| compound | space group | case | theory | remark | result |
|---|---|---|---|---|---|
| amorphous gallium zinc oxide with an atomic Ga:Zn ratio of 5:1 | - | Ga atom (with a share of the trapped electrons; neighbours O at 1.90, 1.92 and 1.99 Å; nearest metal Ga at 2.48 Å; 3.2 Å from the defect) at interstitial H (charge -1; as a hydroxyl; nearest metals Ga at 2.6 Å, Zn at 2.7 Å, Ga at 3.1 Å, Ga at 3.2 Å and Ga at 3.3 Å) | LAK on r²SCAN geometries | such values missed their lab check; a learned potential made the glass; metals trap two of the electrons, and in HSE06 such forms are almost never as stable as charge +1; includes a lasting rearrangement of the glass | C_Q (e²qQ/h) of ⁷¹Ga -33.6 MHz; quadrupole asymmetry parameter η 0.48 |
| cleavage of bromine from surface-bound SiHBr2, with SiHBr and Br both staying adsorbed, on Mo3Si(110) terminated by silicon | - | - | harmonic transition-state theory on optB88-vdW//rev-vdW-DF2 | the same calculation in rev-vdW-DF2 missed its lab check on barriers | log10(k1/s⁻¹), forward step, T = 200 °C 9.9; log10(k1/s⁻¹), forward step, T = 300 °C 10.3; log10(k1/s⁻¹), forward step, T = 400 °C 10.6; log10 of the reverse rate constant in s⁻¹ at 300 °C, per site at unit coverages 10.2 |
| a-Si3N4 surface bearing 4.3 NH2 groups and 4.3 NH groups per nm² | - | RuO4 adsorbed on a full inhibitor layer of methanesulfonic acid (bound by MeSO3H + NH2* → CH3SO3* + NH3; 3.4 per nm²), 1.16 nm² surface unit cell | transition-state theory on r²SCAN+rVV10 | not checked against measurements; one patch of a glass that a learned potential made; the slab has a lower form; with estimated vibrations | kB T² d ln k_des/dT for molecular desorption at 250 °C 0.52 eV; log10 of the desorption prefactor of the molecularly adsorbed species in s⁻¹ at 250 °C 15.4; log10 of the first-order rate constant for molecular desorption in s⁻¹ at 150 °C 9.2; log10 of the first-order rate constant for molecular desorption in s⁻¹ at 250 °C 10.4; log10 of the first-order rate constant for molecular desorption in s⁻¹ at 350 °C 11.2 |
| Cu2O(100) with a bridging OH density of 5.6 nm⁻², as a model of the native oxide on Cu | - | reaction C5H7O2* + H* → Hacac at a full inhibitor layer of acetylacetone (enol) (bound by Hacac + OH* → C5H7O2* + H2O; 2.8 per nm²), 1.43 nm² surface unit cell | r²SCAN+rVV10 | this method missed its lab check on layers' densities and losses | reaction energy to the adsorbed products 1.74 eV; reaction energy with products at infinite separation 3.04 eV; byproduct desorption energy, E_des 1.30 eV |
| second activated complex formed as HCl splits the zirconium–oxygen bond of ZrF3-OZr(OH)3 (a cluster mimicking ZrO2) in aqueous solution | - | 3 further explicit waters, etchant at 1 mol/L, its parts already together, a path on which the metal first binds the new group; at this point: Zr-O breaks | B3LYP-D4/C-PCM | - | internuclear distance of the scissile Zr–O bond to the leaving group 3.219 Å; magnitude of the imaginary wavenumber 74 1/cm |
| the gas-phase reaction In(dmae)3 → In(dmae)2 + dmae | - | dmae: 2-dimethylaminoethoxo | a collision-limit estimate on ωB97M(2)//PBE0-D3(BJ) | not checked against measurements | log10(k∞,max/s⁻¹) at 200 °C -17.2; log10(k∞,max/s⁻¹) at 300 °C -10.4; log10(k∞,max/s⁻¹) at 400 °C -5.6 |
| CH3N(C)CH2CH2N(CH2)CH3 adsorbed on Al/Co-terminated CoAl(110) | - | - | rev-vdW-DF2 | - | closest C(ads)–Co(surf) contact 1.85 Å; closest C(ads)–Al(surf) contact 2.42 Å; closest N(ads)–Al(surf) contact 2.10 Å; closest H(ads)–Co(surf) contact 1.72 Å; largest C-N bond length inside the adsorbate 1.52 Å; intra-adsorbate C–C bond length 1.54 Å |
| NH3 adsorbed on graphite(0001) | - | coverage 0.77 per nm², intact | r²SCAN+rVV10 | - | adsorption energy (negative if bound) -0.15 eV |
| nonpolar orthorhombic Pbcn polymorph of HfO2 at an Ce cation fraction of 6.25% | - | coherent with the (001) plane of the polar phase at 0% biaxial strain, in its own most stable orientation, one SQS supercell (Hf30Ce2O64) | HSE06 on r²SCAN+rVV10 geometries | not checked against measurements | E_HOMO − E_HOMO(polar Pca2_1 film), anion-aligned -0.35 eV; conduction band minimum relative to that of the polar Pca21 film (aligned at the anions) -0.22 eV |
| gas-phase electron-impact dissociative ionization Ru(CO)2(NH3) + e⁻ → NH3⁺ + Ru(CO)2 + 2e⁻ | - | - | r²SCAN-D4//ωB97X-D3(BJ) | not checked against measurements | thermochemical threshold at 0 K 11.39 eV |
| the gas-phase dissociative electron attachment e⁻ + InH2(iPr) → InH2⁻ + iPr | - | - | r²SCAN-D4//ωB97X-D3(BJ) | not checked against measurements | thermochemical threshold at 0 K 0.68 eV |
| rutile SnO2 | P42/mnm | S on O's site, charge 0, atom: O with 3 Sn at 2.03 to 2.10 Å, 2.8 Å from the defect | DFT (r2SCAN) | - | QTAIM atomic charge of O in the ground state -1.29 e; Δq_Bader(O) relative to the pristine bulk 0.00 e |
| zincite (zinc monoxide) | - | Sn-on-Zn substitution, q = +2, w/o free-carrier scattering, directional avg. | r²SCAN + T-matrix and Boltzmann transport | this method missed its lab check on dopants that give free carriers; the defect's scattering is probably a little low; the change in the bonds probably reaches beyond the atoms calculated | defect concentration for a 10% reduction in lattice thermal conductivity at 300 K 1.8e+19 per cm³; defect concentration for a 50% reduction in lattice thermal conductivity at 300 K 2.7e+20 per cm³ |
| bare C54-TiSi2(001) | - | surface Si atom (bonded to 3 Si and 2 Ti, and to O of the adsorbate; 0.6 Å above the adsorbate-free surface's top heavy atom) beside intact adsorbed RuO4, coverage 0.64 per nm² | r²SCAN on r²SCAN+rVV10 geometries | the thin slab distorts; the surface is metastable, as it has a lower form; partly dissociated, with a bond stretched by over 18%; at best metastable, as a reacted form is lower; a bond of the surface opens | atoms-in-molecules (AIM) charge on Si in the ground state 0.52 e; atoms-in-molecules (AIM) charge on Si with the core vacancy present and its charge counted -0.06 e |
| hydrogen-terminated 4H-SiC(0001) surface with one H bonded to each topmost Si | - | reaction Si-H* + Ru(EtCp)2 → Si-Ru(EtCp)* + EtCpH (Ru(EtCp)2 = bis(ethylcyclopentadienyl)ruthenium), 0.98 nm² surface unit cell | rev-vdW-DF2//r²SCAN+rVV10 | not checked against measurements; on the hexagonally stacked one of this polytype's two terraces | net reaction energy with reactants and products at infinite separation 1.48 eV |
| Pca2₁ Hf0.5Zr0.5O2 with 6.25% Sc on cation sites, compensated by vacancies on 1.56% of O sites | - | (111) epitaxial film, biaxial strain of +2%, alloy modelled by one Hf15Zr15Sc2O63 SQS, spatially uniform switching via a tetragonal structure | r²SCAN+rVV10 | this method missed its lab check; real films switch at far lower fields | homogeneous-switching coercive field from the path's steepest slope, forward 8.3 MV/cm; intrinsic coercive field from the maximum slope of the switching path, backward 8.3 MV/cm |
| gaseous Ta(CH2Ph)Cl4 | - | name: (benzyl)tetrachlorotantalum | ωB97M-V//ωB97X-D3(BJ) | - | carbon 2p content of the orbital vacated by vertical electron removal 73 %; tantalum 5d content of the orbital vacated by vertical electron removal 12 %; chlorine 3p content of the orbital vacated by vertical electron removal 11 %; root-mean-square (RMS) radius of the orbital from which the electron is removed in vertical ionization 2.3 Å |
| the gas-phase dissociative electron attachment e⁻ + MePO3H2 → PO(OH)2 + CH3⁻ | - | parent molecule: methylphosphonic acid | r²SCAN-D4//ωB97X-D3(BJ) | not checked against measurements | thermochemical threshold at 0 K 3.74 eV |
| bcc Mo(110) / Nb-terminated A15 Nb3Al(001) junction | - | listed bottom to top, 12:3 surface-cell match, strain ≤ 2.6%, close-packed rows parallel | DFT (r2SCAN) | an idealized interface | σ_Bader(Mo, bottom) -4.4 e/nm²; net charge per unit area of the upper Nb3Al from Bader analysis 4.4 e/nm² |
| InGaZnO4 in the amorphous phase | - | In atom (bonded to 6 O at 2.10 to 2.27 Å), melt-quench model no. 8, without defects | DFT (r2SCAN) | such values missed their lab check, which had only other elements; a learned potential made the glass; the sign means little, as η is near 1 | ¹¹⁵In nuclear quadrupole coupling constant (C_Q) -148 MHz; quadrupole asymmetry parameter η 0.96 |
| CO/Si(111):Cl, with each top-layer Si bonded to a single Cl | - | molecular adsorption, coverage 0.87 nm⁻² | r²SCAN+rVV10 | not checked against measurements | adsorption energy (negative if bound) -0.09 eV |
| gas-phase dissociative ionization e⁻ + Nb(OEt)5 → Nb(OEt)4 + OEt⁺ (rearranged) + 2 e⁻ | - | - | B2GP-PLYP-D3(BJ)//ωB97X-D3(BJ) | not checked against measurements | thermochemical threshold at 0 K 10.33 eV |
| amorphous In-Zn oxide (In:Zn = 2:1) | - | In atom (bonded to 6 O; 3.49 Å from the defect) at an O vacancy holding two H (charge +2; as one H on metal and a hydroxyl; the missing O was bonded to 4 In; nearest metals In at 2.1 Å, In at 2.2 Å, In at 2.7 Å, In at 3.1 Å and In at 3.5 Å) | LAK on r²SCAN geometries | such values missed their lab check, which had only other elements; a learned potential made the glass | ¹¹⁵In nuclear quadrupole coupling constant (C_Q) -165 MHz |
| H interstitial in amorphous Ga-Zn-O (Ga:Zn = 1:2) | - | 156-atom supercell, sample 4 | r²SCAN + transition-state theory | a learned potential made the glass; not checked against measurements | DH/DD at 100 °C 2.2; DH/DD at 200 °C 1.7; DH/DD at 300 °C 1.5; DH/DD at 400 °C 1.4 |